DFT results

[DFT-HSE06] rock-salt YP, P 2p3/2 core level (remark: The crystal has few states at the Fermi level, so the lifted electron may raise that level in the supercell, and the energy with it. In r2SCAN such crystals' lines lay up to 0.8 eV above those with the electron taken out): Fermi-referenced E_B = 127.58 eV
[DFT-r2SCAN] B19 MoRh, Rh 3d core level, reference: rhodium, in space group 225: Fermi-referenced E_B = 307.28 eV, core-level shift (CLS) = 0.08 eV, initial-state CLS = -0.15 eV, screening contribution to ΔE_B = 0.23 eV